We ran rev-vdW-DF2 on As in place of one Si atom 0.6 Å below the Si-terminated hexagonal MoSi2(10-11) surface and found that its perpendicular height of arsenic measured from the outermost atoms of the clean surface is -0.34 Å, its off-site displacement of As is 0.24 Å, its shortest d(As–Mo) is 2.63 Å, its shortest d(As–Si) is 2.64 Å, its q_Bader(As) is -0.35 e and its maximum relaxation distance of any host atom is 0.04 Å.
When As in place of one Mo atom 2.5 Å below the Mo(111) surface is calculated with rev-vdW-DF2, the perpendicular height of arsenic measured from the outermost atoms of the clean surface is -2.56 Å, the off-site displacement of As is 0.11 Å, the shortest d(As–Mo) is 2.48 Å, the q_Bader(As) is -0.58 e and the maximum relaxation distance of any host atom is 0.08 Å.
When As in place of one Sc atom 2.6 Å below the Al/Sc-terminated Al3Sc(111) surface (As relaxes off the site) is calculated with rev-vdW-DF2, the perpendicular height of arsenic measured from the outermost atoms of the clean surface is -1.75 Å, the off-site displacement of As is 1.00 Å, the shortest d(As–Al) is 2.60 Å, the shortest d(As–Sc) is 3.08 Å, the q_Bader(As) is -1.57 e and the maximum relaxation distance of any host atom is 0.48 Å.
When As in place of one Ru atom 0.8 Å below the stepped Ru(10-15) surface is calculated with rev-vdW-DF2, the perpendicular height of arsenic measured from the outermost atoms of the clean surface is -0.60 Å, the off-site displacement of As is 0.26 Å, the shortest d(As–Ru) is 2.63 Å, the q_Bader(As) is -0.10 e and the maximum relaxation distance of any host atom is 0.07 Å.
When As_Ni in NiSi(111) (Ni/Si-terminated, site depth 0.3 Å) (indexed with b < a < c, As off-site after relaxation) is calculated with rev-vdW-DF2, the perpendicular height of arsenic measured from the outermost atoms of the clean surface is 1.07 Å, the off-site displacement of As is 1.84 Å, the shortest d(As–Si) is 2.43 Å, the q_Bader(As) is -0.50 e and the maximum relaxation distance of any host atom is 0.83 Å.